RhPtCu3 (C2/m); DFT-r2SCAN; sizes of spin moments (with spin-orbit coupling, Rh) 0.16 μB; net spin moment (with spin-orbit coupling) 0.19 μB per formula unit
FrPuO4 (P4/mmm); DFT-r2SCAN; sizes of spin moments (with spin-orbit coupling, Pu) 1.00 μB
Ti3CoIr2 (Cmmm); DFT-r2SCAN; sizes of spin moments (with spin-orbit coupling, Co) 1.69 μB
Mo2CoIr5 (Amm2); DFT-r2SCAN; sizes of spin moments (with spin-orbit coupling, Co) 1.70 μB